DFT results

La₂ThC₂ (space group P3̄m1, trigonal)
functional: DFT (PBEsol)
electron-phonon resistivity at 300 K: 44.1 μΩ·cm

NdCu₂Ge₂ (space group I4/mmm, tetragonal)
functional: DFT (PBEsol)
electron-phonon resistivity at 300 K: 11.9 μΩ·cm